Simulation summary

[r2SCAN+rVV10] NbO6Sr2Ti (P4/mmm, no. 123): density of states within about 0.2 eV of the Fermi level = 0.198 states/eV per atom
[LDA] TaVSe5 (I4mm), at 6 GPa: density of states within about 0.2 eV of the Fermi level = 0.574 states/eV per atom
[MS2] AsMn3Ni3P2 (P-6, no. 174): density of states within about 0.2 eV of the Fermi level = 0.559 states/eV per atom, spin polarisation near the Fermi level = -25.35 %, largest spin moment on one atom = 2.599 μB
[PW91] Co3Fe4Pt (Cmmm, no. 65), +2% uniaxial strain along [010]: density of states within about 0.2 eV of the Fermi level = 0.990 states/eV per atom, spin polarisation near the Fermi level = -68.79 %, largest spin moment on one atom = 2.794 μB